crystal & case & theory & remark & κ_Eck at 100 °C for the highest-lying TS & κ_Eck at 200 °C for the highest-lying TS & κ_Eck at 300 °C for the highest-lying TS & κ_Eck at 400 °C for the highest-lying TS \\
\hline
gas-phase reaction HfCpCl3 + Si(OH)(OSiH3)3 → Hf(OH)Cl3 + Si(OSiH3)3(cyclo[CHCHCHCHCH]) & second reactant: a molecular model of a lone silanol; surface modeled: silica & ωB97M-V//ωB97X-D3(BJ) & another of the model's groups binds in the highest saddle, which may lie too low & 1 & 1 & 1 & 1 \\